Simulation summary

compound & case & functional & O–Cl distance of the newly created bond at the product geometry [Å] \\
\hline
α-cristobalite SiO2(101) with 4.9 single silanols per nm² & etch step (*O)SiCl3 + Cl2(g) → *OCl + SiCl4(g) (Cl2 breaking the last Si-O back bond; once the site has reacted with 2 HCl), 1.63 nm² cell & r2SCAN+rVV10 & 1.69 \\